Calculated properties

According to r2SCAN, the interface between Sn and O-terminated diamond(110) has an interfacial energy σ of 0.61 J/m2.

According to r²SCAN+rVV10, P42/mnm SnO2(100) on P4/nmm LaOF(100) has an ideal work of separation (W_sep) of 1.00 J/m2, a shortest interatomic distance across the interface of 2.00 Å and a potential step due to the interface dipole of 2.61 eV.

According to dielectric-dependent PBE0, the a-Ti₀.₇Ga₀.₃O₁.₃₅N₀.₃₄/4H-SiC insulator-semiconductor interface (remark: a learned potential made the glass) has a theoretical dielectric film band gap (E_g) of 3.913 eV.

At the r²SCAN+rVV10 level, orthorhombic ScGe(111) deposited on hexagonal Ta₃AlC₂(0001) shows an ideal work of separation (W_sep) of 3.75 J/m2, a shortest interatomic distance across the interface of 2.60 Å and an interfacial contact potential of -0.91 eV.

At the r2SCAN level, the interface between ScRh₃ and CdSe(0001) shows an interfacial energy σ of -0.09 J/m2.

At the r2SCAN level, S in Au at 600 K shows a ΔG_seg at grain boundaries of -0.721 eV, a GB segregation energy at the energetically preferred site of -0.763 eV and a solute misfit volume of 5.028 Å3.

At the HSE06 + SOC level, the interface of GaPSb (Sb fraction 0.3125) with In₀.₁₂₅Ga₀.₈₇₅As₀.₆₂₅P₀.₃₇₅ on GaAs(110) shows a CBM of In₀.₁₂₅Ga₀.₈₇₅As₀.₆₂₅P₀.₃₇₅ relative to GaP₀.₆₈₇₅Sb₀.₃₁₂₅ of -0.293 eV, a VBM of GaP₀.₆₈₇₅Sb₀.₃₁₂₅ relative to In₀.₁₂₅Ga₀.₈₇₅As₀.₆₂₅P₀.₃₇₅ of 0.297 eV, a theoretical energy gap of GaP₀.₆₈₇₅Sb₀.₃₁₂₅ of 1.477 eV and a theoretical energy gap of In₀.₁₂₅Ga₀.₈₇₅As₀.₆₂₅P₀.₃₇₅ of 1.481 eV.

At the r²SCAN+rVV10 level, cubic Lu₂O₃(110) deposited on fcc Au(110) (remark: this method missed its lab check) shows an out-of-plane high-frequency dielectric constant of the film of 3.93.

According to r²SCAN+rVV10 with HSE06 band edges, trigonal Co₂AlSi₂(011̄1) on a tetragonal InGaP₂(100) [zincblende (110)] substrate (remark: this method failed a lab check: a barrier's change between two metals on one substrate) has an electron Schottky barrier of 1.08 eV and a hole Schottky barrier of 0.70 eV.

At the r²SCAN+rVV10 with HSE06 band edges level, P-62m TaN(11-20) on Amm2 BaTiO3(100) (remark: this method failed a lab check: a barrier's change between two metals on one substrate) shows an electron Schottky barrier of 0.65 eV and a hole Schottky barrier of 2.87 eV.

According to r²SCAN with HSE06 band edges, a film of crystalline Hf₃VC₄ on a-Al₂O₃, with 7 interfacial O atoms per nm² (remark: a learned potential made the glass; doubtful) has a hole Schottky barrier of 4.365 eV.

At the r²SCAN+rVV10 level, Cu(111) on ZnF2(100) (rutile structure) shows an interfacial spacing d of 2.01 Å.

According to r²SCAN+rVV10 with HSE06 band edges, hexagonal La₁₀Si₈O₃(101̄0) on an orthorhombic GeSe(100) substrate (remark: this method failed a lab check: a barrier's change between two metals on one substrate) has an electron Schottky barrier of 0.50 eV and a hole Schottky barrier of 0.83 eV.

According to r²SCAN+rVV10, Fd-3m Si(110) on P-4m2 Ga2AsP(112) [zincblende (110)], fit 2 (remark: not checked against measurements) has a VBM of Si relative to Ga₂AsP of -0.01 eV and a CBM of Si relative to Ga₂AsP of -0.65 eV.

According to r²SCAN+rVV10, 4H SiC(112̄0) deposited on monoclinic HfZrO₄(001) [ferroelectric hafnia (100)] has an ideal work of separation (W_sep) of 3.91 J/m2, a shortest interatomic distance across the interface of 1.68 Å and a potential step due to the interface dipole of 0.59 eV.

At the r²SCAN+rVV10 with HSE06 band edges level, 1T'-MoTe₂(001) on a cubic PrN(100) substrate (remark: this method failed a lab check: a barrier's change between two metals on one substrate; 4f levels left out) shows an electron Schottky barrier of 0.19 eV and a hole Schottky barrier of 0.22 eV.

According to r2SCAN, the interface between RuO₂ and ZnO(0001̄) has an interfacial energy σ of 1.68 J/m2.

At the dielectric-dependent PBE0 level, the a-Sc₀.₅Si₀.₅O₁.₅N₀.₁₇/4H-SiC insulator-semiconductor interface (remark: a learned potential made the glass) shows a theoretical dielectric film band gap (E_g) of 6.582 eV.

According to r2SCAN, indium occupying the germanium site at the interface of GaAs grown on (110)-oriented germanium (1.46×10¹⁴ cm⁻²) has an energy difference ΔE for Ge-site substitution in bulk-like Ge, measured from the main interface site of 0.18 eV, an energy to move the impurity from the main interface site to a lattice site in the fourth germanium atomic layer of 0.17 eV, an E(Ge site, 2nd atomic layer of Ge) − E(main interface site) of 0.17 eV and an energy difference ΔE for Ge-site substitution in the first Ge atomic layer, measured from the main interface site of 0.00 eV.

At the r2SCAN level, the interface between TiC and Cd₂SeTe(001) shows an interfacial energy σ of 0.67 J/m2.

According to r²SCAN+rVV10, P-1 HfZrO4(001) on Im-3m Mo(100) (remark: an idealized interface; this method failed its lab check) has an inverse interface capacitance 1/C_i (ions relaxed) of -0.8 m²/F and an EOT increase with ions allowed to relax of -0.3 Å.

According to r²SCAN+rVV10 with HSE06 band edges, orthorhombic CuTe(001) on a cubic SiGe(110) substrate (remark: this method failed a lab check: a barrier's change between two metals on one substrate) has an electron Schottky barrier of 0.59 eV and a hole Schottky barrier of 0.42 eV.

At the a dielectric-dependent hybrid + SOC level, the interface of β-Al₀.₂₅In₀.₅Ga₁.₂₅O₃ with β-Al₀.₇₅In₀.₂₅GaO₃ on β-Ga₂O₃(010) (remark: this method failed a lab check: barrier for holes) shows a VBM of β-Al₀.₂₅In₀.₅Ga₁.₂₅O₃ relative to β-Al₀.₇₅In₀.₂₅GaO₃ of 0.139 eV.

At the r2SCAN level, the interface between RhSn₂ and SiGe(110) shows an interfacial energy σ of 0.75 J/m2.